First-principles data

| compound | theory | remark | reaction energy with each species adsorbed separately [eV] |
|---|---|---|---|
| CH₃CH(CH₃)NCH_ads → CH₃C(CH₃)NCH_ads + H_ads on aluminum-terminated NiAl(100) | RPBE//rev-vdW-DF2 | not checked against measurements | 0.40 |